Calculated properties

At the HSE level, the RuO3 (11-20) surface (P6_322) (film 11.8 angstroms in thickness) shows a work function φ of 7.0 eV.

At the r²SCAN level, the IrUSi3 (100) surface (I4mm) (film 8.2 angstroms in thickness) (remark: doubtful: the cell isn't fully relaxed) shows a work function φ of 4.2 eV.

According to r2SCAN+D3(BJ), a 2D slab of Sn4TaS5Se5 (Cm) (number of layers: 2) (remark: doubtful) has a work function φ of 5.5 eV.

According to SOGGA, the (001) surface of Rh2Sn (Pnma) (16.0 Å film) has a work function φ of 4.6 eV.

According to r2SCAN+D3(BJ), the (11-20) surface of RhCu3Al6 (P3m1) (6.2 Å film) has a work function φ of 4.7 eV.

According to r2SCAN+SOC, the Al2CuRu (110) surface (Fm-3m) (film 10.5 angstroms in thickness) has a work function φ of 4.8 eV.

According to r2SCAN+SOC, the Pd4Ti (110) surface (I4/m) (film 13.1 angstroms in thickness) has a work function φ of 4.4 eV.

At the LDA level, the (110) surface of Ti4VPd3 (P4/mmm) (10.2 Å film) shows a work function φ of 3.9 eV.

At the LDA level, the Ti3PN (110) surface (Cmcm) (film 12.1 angstroms in thickness) shows a work function φ of 3.7 eV.

At the r²SCAN level, the Ru2YbSi2 (100) surface (I4/mmm) (film 4.1 angstroms in thickness) shows a work function φ of 4.2 eV.

According to GGA-PBEsol, a thin (100)-oriented layer of TiHfC2 (approx. thickness: 10 Å, orientation: {110} (parent cubic basis)) has a work function φ of 3.6 eV.

According to v2-sregTM, the (110) surface of Ti2CoGa (P4/mmm) (9.8 Å film) has a work function φ of 4.2 eV.

According to GGA-PBEsol, a thin (100)-oriented layer of Mo2V5 (approx. thickness: 9 Å, orientation: {332} (parent cubic basis), substitution: Ta for outermost V) has a work function φ of 3.7 eV.

At the GGA-PBEsol level, the (10-10) surface of Ca3RhIn3Ge2 (P-62m) (6.3 Å film) shows a work function φ of 3.6 eV.

At the PBEsol+SOC level, the CuNi2Co (110) surface (P4/mmm) (film 3.5 angstroms in thickness) shows a work function φ of 5.0 eV.

At the r2SCAN+D4+SOC level, the CuSr2 (100) surface (I4/mcm) (film 11.4 angstroms in thickness) (remark: doubtful: the cells may differ in a second way, such as a distortion that only some of them made, so their differences needn't come from the stated change) shows a work function φ of 2.5 eV.

At the LDA level, the (010) surface of TiTaW2 (Imm2) (4.5 Å film) shows a work function φ of 4.7 eV.

At the r²SCAN level, the ZnBa (11-20) surface (P6_3/mmc) (film 11.5 angstroms in thickness) shows a work function φ of 2.6 eV.

At the HSE12+SOC level, the AlY (001) surface (Cmcm) (film 11.0 angstroms in thickness) shows a work function φ of 3.5 eV.

According to HSE, the GaLa3O (110) surface (P4/mmm) (film 8.0 angstroms in thickness) has a work function φ of 2.7 eV.

According to GGA-PBEsol, the PdPtSc2 (110) surface (Fm-3m) (film 6.9 angstroms in thickness) has a work function φ of 3.8 eV.

According to r2SCAN+SOC, the (001) surface of LaIrIn2 (Cmcm) (12.2 Å film) has a work function φ of 3.9 eV.

According to SCAN+rVV10, the PdMg3 (11-20) surface (P6_3/mmc) (film 9.2 angstroms in thickness) has a work function φ of 4.0 eV.

At the HSE12s level, the AlCu4 (10-11) surface (P-3m1) (film 9.0 angstroms in thickness) shows a work function φ of 4.3 eV.

According to LDA, the SnLaMg (100) surface (I4/mmm) (film 9.1 angstroms in thickness) has a work function φ of 3.5 eV.

According to GGA-PBEsol, the CuCo (100) surface (P4/nmm) (film 5.4 angstroms in thickness) has a work function φ of 4.8 eV.

According to BEEF-vdW, the SnAu3La3Mg2 (010) surface (Amm2) (film 13.1 angstroms in thickness) has a work function φ of 3.3 eV.

At the HSE level, the (001) surface of OsAl2 (I4/mmm) (8.3 Å film) (remark: doubtful) shows a work function φ of 2.9 eV.

According to optB88-vdW, the AlCoFe2 (110) surface (F-43m) (film 8.0 angstroms in thickness) has a work function φ of 4.7 eV.

According to vdW-DF3-opt1, the TcP3 (010) surface (Pnma) (film 7.7 angstroms in thickness) has a work function φ of 4.9 eV.

At the GGA-PBEsol level, the (100) surface of LaBi2Sb2 (Cmcm) (6.7 Å film) shows a work function φ of 4.0 eV.

According to GGA-PBEsol, a thin (11-20)-oriented layer of AlAg5 (approx. thickness: 9 Å, orientation: {110} (parent cubic basis), substitution: Pd for outermost Ag) has a work function φ of 4.7 eV.